Calculated properties

PBEsol+DMFT gives the (10-11) surface plane of hexagonal Fe3Ge (9.0 Å thick film) a max. long-lived d moment (PM state) of 2.127 μB and a largest instantaneous d-shell magnetic moment of 2.510 μB.
GGA-PBEsol gives a film with its surfaces parallel to the (101) planes of As2 Eu1 Ru2 (roughly 8 angstroms thick) a work function φ of 4.63 eV.
r²SCAN gives the neutral V_Al defect (site 3 of 3) in Al3 N7 Sc3 Y1 [Cm, No. 8] (simulation box of 42 atoms) a mean outward displacement of first-shell atoms from the defect site of 0.200 Å and a max. displacement of host atoms of 0.431 Å.
PET-OMAD-S (machine-learned potential) gives ordered Cd0.8Hg0.2S0.2Te0.8 [R3m, No. 160] (remark: without LO-TO splitting) a highest-frequency Γ mode without LO–TO splitting of 262 cm^-1.